ordered CdSe<sub>0.5</sub>Te<sub>0.5</sub> [P-4m2]; PBE0; calculated maximum bandgap in the neighbourhood of the Fermi energy 2.001 eV; calculated HOMO-LUMO gap 2.001 eV